DFT results

Task: estimate the TPSS result for Bi1 Li1 [Pm-3m].
Answer: volume 23 Å³ per atom

Q: What does MACE-MPA-0 (machine-learned potential) give for Li2CdPbO4 [P2/m] (remark: without LO-TO splitting)?
A: The top optical phonon is 498 cm⁻¹.

Task: estimate the mTASK result for tungsten disulfide [P-6m2] (at 3 GPa).
Answer: mean electron mass 0.61 electron masses

Task: estimate the PBEsol result for Hf1 O4 Sn1 [Pnc2].
Answer: calculated smallest direct gap 2.995 eV